{"compound": "SiH3(NMe2) adsorbed on TiN(111), with a full layer of F in the places of the next N", "system": "adsorbed as the whole molecule, 1.08 per square nanometre", "method": "r2SCAN+rVV10", "remark": "an idealized termination", "min. nonbonded d(N···Ti), N in adsorbate, Ti in surface [Å]": 3.80}